a single Mn adatom on Ta(100) by r2SCAN+rVV10 (remark: this method missed its lab check on barriers; functionals disagree on its spin) => lowest-barrier direction's hop activation energy 1.099 eV